Computed values

1. ZrCp(NMe2)3 adsorbed on bare Mo(110), associative (non-dissociative) adsorption at 0.89 nm⁻²: vdW-DF2 length of the shortest adsorbate-to-surface N-Mo bond 2.36 Å
2. Cl on the Si sublattice at the Σ5 (310)[001] symmetric tilt GB of NiSi2 with the fluorite structure, solute coverage of one atom per 0.92 nm²: RPBE (remark: not checked against measurements; the solute relaxes over 1 Å off that site) energy of the solute at its most stable segregation site minus that on a substitutional site in bulk NiSi2 -1.57 eV
3. phosphosilicate glass (PSG) with P:Si = 1:8 (Si32P4O74 model), reaction Si-O + HBr → Si-Br + H-O of one molecule with one Si-O bond, single typical site: bond length 1.61 Å, Si under attack with 4 O neighbors, departing O with 2 Si neighbors and a bond angle of 162°: PBE0-D3(BJ) on r2SCAN+rVV10 geometries (remark: the same calculation in r2SCAN+rVV10 missed its lab check on reaction energies; the glass is a bond-switching model; the attacked bond doesn't fully break) ΔE_rxn (vs. free molecule + empty glass, negative = favourable) 1.33 eV
4. polar orthorhombic (Pca21) ZrO2 with Ga on 6.25% of the cation sites and compensating vacancies on 1.56% of the O sites, (001) film at 0% biaxial strain, one quasi-random Zr30Ga2O63 cell: DFT-PBEsol (remark: not checked against measurements) mean static dielectric constant at fixed strain 29.2, through-thickness static dielectric constant at fixed strain 35.9, average high-frequency dielectric constant ε_∞ 5.44, low-frequency dielectric constant along [100], the long axis, at constant strain 22.5, low-frequency dielectric constant along [010], clamped cell 29.3, ε_33^S (static, polar axis c) 35.9
5. NH2NH adsorbed on Ru(0001) with an Cl precoverage of 6.9 nm⁻², simulation cell of 1.02 nm² in the surface plane: optB88-vdW//rev-vdW-DF2 (remark: the same calculation in rev-vdW-DF2 missed its lab check on clean surfaces) formation energy referenced to gas-phase NH3 and H2 0.74 eV, change in adsorption energy relative to the clean surface (positive = weaker binding) 0.67 eV
6. diamond cubic Si in Fd-3m, Pt on Si's site, in its lowest form at each charge: DFT-r2SCAN diagonal component of the isotropic elastic dipole tensor, P_11 = P_22 = P_33 (charge state +2, E_F at VBM, positive for lattice expansion) -0.4 eV
7. 3C-carborundum in F-43m, no. 216, Co substitutional on Si (CoSi): DFT-r2SCAN (remark: this charge state isn't settled) Co–C nearest-neighbour bond length for charge -1 1.95 Å, off-centre displacement of the Co atom at charge -1 0.00 Å
8. monoclinic ZrO2(010) between TiN(001) electrodes with 5.5 more O per nm², Ti atom (bonded to 3 O at 1.91 to 2.05 Å and 3 N at 1.97 to 2.21 Å; bonded to the added N; 0.9 Å outside the electrode's outer plane) at interstitial N (0.7 Å outside the electrode's outer plane) in a stack: r2SCAN ΔSCF (remark: atoms' shifts narrowly missed their lab check; one small model of the interface; includes a wider rearrangement of the stack) Ti 2p BE shift vs. the same atom without the defect -0.15 eV
9. H⁺ dissociation from C3H8NO2⁺ (the conjugate acid of C3H7NO2) in aqueous medium, ligand, in any protonation state: L-alaninate: r2SCAN-D4/SMD//B3LYP-D4 with 12 explicit outer waters (remark: the method's mean absolute error on like measurements is 2.0 log units) acid dissociation constant (pKa) at 25 °C 0.3
10. free pair of neutral scandium and krypton atoms, most stable electronic state found: scalar-relativistic r2SCAN E_HOMO at R = 3.25 Å -3.47 eV, E_HOMO at R = 3.5 Å -3.54 eV
11. gas-phase dissociative ionization e⁻ + tBu-dad → (CH3)2CNCHCHNC(CH3)3 + CH3⁺ + 2 e⁻, parent molecule: 1,4-di-tert-butyl-1,4-diazabutadiene: B2GP-PLYP-D3(BJ)//ωB97X-D3(BJ) (remark: this method's mean absolute error is over its lab check's limit; spin-contaminated) 0 K thermochemical limit for the reaction 12.65 eV
12. LaNiSn2 in Cmcm, no. 63, crystal structure from r2SCAN, cell edges a, c, b in order of increasing length: HSE06 + Boltzmann transport with a constant mean free path (remark: the same calculation in r2SCAN missed its lab check) single-band carrier concentration at 295 K from the absolute value of the mean R_H 1.86 ×10²² cm⁻³, Hall mobility per nm of mean free path at 295 K 1.87 cm²/(V s)